Calculated properties

## CH3NH2 on Mo(111)
RPBE//rev-vdW-DF2 results
remark: the same calculation in rev-vdW-DF2 missed its lab check on binding energies
harmonic Gibbs free energy of adsorption at 10 Pa and 200 °C: 0.47 eV
harmonic Gibbs free energy of adsorption at 10 Pa and 300 °C: 0.70 eV
harmonic Gibbs free energy of adsorption at 10 Pa and 400 °C: 0.93 eV